Computed values

[r²SCAN] rhombohedral nickel trifluoride in R3̄c, #167: density = 4.510 g/cm^3, ⟨d⟩ from the Ni site to its 6 NNs = 1.858 Å
[GGA-PBEsol] Br₈CaSr₃ in I4/mmm, #139, +3% uniaxial strain along [001], other dimensions held (remark: without LO-TO splitting): top zone-centre optical mode = 151 cm⁻¹
[HSE] Ga2C in P-3m1: average DOS within approximately ±0.2 eV of the Fermi level = 0.131 states/eV per atom
[TASK] GeSiSn₂ in P4̄m2, #115, at 8 GPa: calculated energy gap = 0.79 eV
[HSE] Ga₂Pt₂Zn in P3̄m1, #164 (remark: without LO-TO splitting): top zone-centre optical mode = 227 cm⁻¹
[HSE] OS₈W₃ in Cmmm, #65, at 8 GPa: calculated energy gap = 0.00 eV
[r²SCAN] HgIn₂Se₂ in R3̄m, #166: formation energy = -0.50 eV atom⁻¹
[HSE] CaSr₄ in R3̄m, #166, on the lattice of BaSr4: average DOS within approximately ±0.2 eV of the Fermi level = 1.300 states/eV per atom
[GGA-PBEsol] NaLiH4O2BrI in Pm, at 2 GPa: static ε_r = 7.5
[HSE] GaInLi₂O₄ in I4̄, #82, at 3 GPa (remark: without LO-TO splitting): top zone-centre optical mode = 686 cm⁻¹
[r²SCAN] Br₅ClCsInZn in P1, #1: conduction-band effective mass = 0.69 m_0
[r2SCAN-L] Ge₆TaTi₂ in C222, #21: formation energy = -0.27 eV atom⁻¹
[optB88-vdW] CaF₆Re in R3̄m, #166, on the lattice of SrReF6: maximum spin magnetic moment on a single atom = 2.491 μ_B
[r²SCAN] full-Heusler Ru₂SiV, at 7.5 GPa (remark: not the ground state): average DOS within approximately ±0.2 eV of the Fermi level = 0.530 states/eV per atom, average v_F = 2.216 10⁵ m/s, DOS spin polarization near E_F = 98.75 %, maximum spin magnetic moment on a single atom = 1.016 μ_B
[GGA-PBEsol] Zr3N2 in R-3m, at 1.5 GPa (remark: doubtful: the average over energy may be far from the value at the Fermi level itself, and can even change the other way): average DOS within approximately ±0.2 eV of the Fermi level = 0.550 states/eV per atom
[TM] Al₂O₆PbZr in P3̄m1, #164: m_h* (harmonic average over directions) = 1.418 m_0